Calculated properties

Crystal; Symmetry; System; Functional; Result; experiment
ordered W0.5Mo0.5Cl3; C2; -; r2SCAN+U+rVV10; "maximum on-site magnetic moment 2.12 μB; saturation magnetisation μ_0M_s 0.00 T"; -
Na6O(O2)2; R3m; -; r²SCAN; volume per atom 13.0 Å³/atom; -
CsMn2SbS; I4mm; transition: Néel; r2SCAN+rVV10 fit to orders; Curie–Weiss temperature ΘCW from exchange parameters fitted to magnetic orderings -1928 K; -
alpha-CsReO4; -; -; optB86b-vdW; formation energy -2.02 eV per atom; CsReO4 (Pnma): formation enthalpy = -1076 kJ/mol (298 K)
K2MgH4; I4/mmm; element: H; r²SCAN; computed electronic band gap of the fully H-deintercalated structure 0.00 eV; -
NaTlBr2; I41/amd; -; HSE; computed lowest direct bandgap 3.41 eV; -
UO2F; P2_1/m; -; r2SCAN+rVV10; bulk modulus B0 138 GPa; -
Sr2CuFeO6; P4/mmm; -; r²SCAN; formation energy -1.92 eV per atom; -
EuSi(PO4)2; P-3; -; the free ion's multiplets; effective magnetic moment of the free f ion at 300 K 7.9 μB; -
NaCaBi; F-43m; -; r²SCAN; formation energy -0.83 eV per atom; -
Na2RhP; P4/nmm; -; r²SCAN; bulk modulus B0 23 GPa; -
NaLaSe2; R-3m; -; r²SCAN; magnetic moment per atom 0.00 μ_B/atom; -